Computed values

| Crystal | Space group | Functional | Result |
|---|---|---|---|
| ZnTeO4 | P2/c | r2SCAN shifted to the HSE06 gap | refractive index for 589 nm light polarised at an angle of 21° to the a-axis 2.03; b-axis refractive index at 589 nm 2.07; principal refractive index at 589 nm (axis inclined 25° to c) 2.10 |
| SrCaZnP2 | Cmc21 | r2SCAN shifted to the HSE06 gap | index of refraction along a at a wavelength of 589 nm 3.43; b-axis refractive index at 589 nm 3.43; RI at 589 nm (along c) 3.40 |
| monoclinic C3HClS3 | P2_1/c, monoclinic | r2SCAN+rVV10 shifted to the HSE06 gap | refractive index for 589 nm light polarised at an angle of 21° to the a-axis 1.87; b-axis refractive index at 589 nm 2.41; principal refractive index at 589 nm (axis inclined 27° to c) 2.47 |
| trigonal RaMg2Bi2 | P-3m1, trigonal | r2SCAN+rVV10 shifted to the HSE06 gap | refractive index for 589 nm light polarised normal to the c axis 4.14; RI at 589 nm (along c) 4.54 |
| orthorhombic Ca3PbTe4 | Pmmm, orthorhombic | r2SCAN+rVV10 shifted to the HSE06 gap | index of refraction along a at a wavelength of 589 nm 3.11; b-axis refractive index at 589 nm 4.42; RI at 589 nm (along c) 3.09 |
| triclinic SrMnNpO5 | P-1, triclinic | r2SCAN+U shifted to the HSE06 gap | principal refractive index at 589 nm (axis inclined 22° to c) 2.18; refractive index for 589 nm light polarised at an angle of 41° to the a-axis 2.37; refractive index at 589 nm in a direction 10° from the b axis 2.43 |
| monoclinic Cs2ThBr8 | C2/m, monoclinic | r2SCAN+rVV10 shifted to the HSE06 gap | b-axis refractive index at 589 nm 1.68; principal refractive index at 589 nm (axis inclined 56° to c) 1.71; refractive index for 589 nm light polarised at an angle of 26° to the a-axis 2.21 |
| triclinic K4Ta2S11 | P-1, triclinic | r2SCAN+rVV10 shifted to the HSE06 gap | refractive index for 589 nm light polarised at an angle of 51° to the a-axis 2.31; principal refractive index at 589 nm (axis inclined 38° to c) 2.40; refractive index at 589 nm in a direction 38° from the b axis 2.42 |
| Sr2DyMoO6 | P21/c | r2SCAN+U shifted to the HSE06 gap | principal refractive index at 589 nm (axis nearly normal to the ab plane) 1.39; b-axis refractive index at 589 nm 1.83; refractive index for 589 nm light polarised at an angle of 4° to the a-axis 1.92 |
| monoclinic Rb3SmDy2Se6 | C2/m, monoclinic | r2SCAN+rVV10 shifted to the HSE06 gap | index of refraction at 589 nm for light polarized perpendicular to the ab-plane 2.31; b-axis refractive index at 589 nm 2.47; index of refraction along a at a wavelength of 589 nm 2.47 |
| monoclinic C8H14N4O4S2Zn | C2/c, monoclinic | r2SCAN+rVV10 shifted to the HSE06 gap | refractive index for 589 nm light polarised at an angle of 20° to the a-axis 1.70; principal refractive index at 589 nm (axis inclined 44° to c) 1.74; b-axis refractive index at 589 nm 1.77 |
| orthorhombic RbMgPO4 | Pnma, orthorhombic | r2SCAN shifted to the HSE06 gap | index of refraction along a at a wavelength of 589 nm 1.52; b-axis refractive index at 589 nm 1.51; RI at 589 nm (along c) 1.51 |
| monoclinic YAuOSe | P2_1, monoclinic | r2SCAN shifted to the HSE06 gap | index of refraction at 589 nm for light polarized perpendicular to the ab-plane 2.56; b-axis refractive index at 589 nm 2.63; index of refraction along a at a wavelength of 589 nm 2.63 |
| monoclinic Sr2AcNpN4 | P2/m, monoclinic | r2SCAN shifted to the HSE06 gap | refractive index for 589 nm light polarised at an angle of 40° to the a-axis 2.77; b-axis refractive index at 589 nm 3.00; principal refractive index at 589 nm (axis inclined 20° to c) 3.17 |
| triclinic Hg(PF6)I | P1, triclinic | r2SCAN+rVV10 shifted to the HSE06 gap | refractive index at 589 nm in a direction 26° from the b axis 1.59; principal refractive index at 589 nm (axis inclined 21° to c) 1.72; index of refraction along a at a wavelength of 589 nm 2.42 |
| orthorhombic Li2PbTiO4 | Pmn2_1, orthorhombic | r2SCAN shifted to the HSE06 gap+SOC | index of refraction along a at a wavelength of 589 nm 2.19; b-axis refractive index at 589 nm 2.15; RI at 589 nm (along c) 2.15 |
| monoclinic C4H10Cu2I2N2 | C2/c, monoclinic | r2SCAN+rVV10 shifted to the HSE06 gap | b-axis refractive index at 589 nm 1.89; principal refractive index at 589 nm (axis inclined 27° to c) 1.93; refractive index for 589 nm light polarised at an angle of 41° to the a-axis 1.98 |
| tetragonal MgBeTe2 | P-4m2, tetragonal | r2SCAN shifted to the HSE06 gap+SOC | refractive index for 589 nm light polarised normal to the c axis 2.59; RI at 589 nm (along c) 2.61 |
| trigonal Na3H2Cl | P-3m1, trigonal | r2SCAN shifted to the HSE06 gap | refractive index for 589 nm light polarised normal to the c axis 1.68; RI at 589 nm (along c) 1.66 |
| FrSrAs | P4/nmm | r2SCAN+rVV10 shifted to the HSE06 gap | refractive index for 589 nm light polarised normal to the c axis 3.05; RI at 589 nm (along c) 3.18 |
| rhombohedral PbMgIn2Br6 | R3, rhombohedral | r2SCAN shifted to the HSE06 gap+SOC | refractive index for 589 nm light polarised normal to the c axis 2.31; RI at 589 nm (along c) 2.23 |
| Ca2ScSbO6 | P21/m | r2SCAN shifted to the HSE06 gap | principal refractive index at 589 nm (axis inclined 3° to c) 1.94; refractive index at 589 nm nearly parallel to a* 1.94; b-axis refractive index at 589 nm 1.96 |
| monoclinic Np2VCl8 | C2/m, monoclinic | r2SCAN+U+rVV10 shifted to the HSE06 gap | principal refractive index at 589 nm (axis inclined 30° to c) 1.87; refractive index for 589 nm light polarised at an angle of 35° to the a-axis 1.94; b-axis refractive index at 589 nm 2.06 |
| rhombohedral LiCa2AtO6 | R-3, rhombohedral | r2SCAN shifted to the HSE06 gap | refractive index for 589 nm light polarised normal to the c axis 2.03; RI at 589 nm (along c) 2.07 |